Calculations on β-Ga2O3 (C2/m) with Mo on 4.17% of the Ga sites (1.6×10²¹ cm⁻³) (periodic array of neutral dopants, site beside 6 O, at the undoped r2SCAN lattice, no spin-orbit coupling) with LAK on r2SCAN geometries (remark: not checked against measurements) yield a computed mean energy of the lowest majority-spin Mo d level in the gap (above the valence band edge) of 2.24 eV, a computed bottom of the lowest majority-spin Mo d level in the gap (above the valence band edge) of 2.21 eV, a computed top of the lowest majority-spin Mo d level in the gap (above the valence band edge) of 2.26 eV, a filling of the lowest majority-spin Mo d level in the gap of 100 % and a share on Mo of the lowest majority-spin Mo d level in the gap of 82 %.
With r2SCAN+rVV10, we obtain for CHF3 on a clean germanium (100) surface, p(2×2) reconstruction with asymmetric (buckled) dimers (not dissociated, surface concentration 0.78E14 cm-2) (remark: this method missed its lab check) an adsorption energy E_ads (negative = exothermic) of -0.27 eV.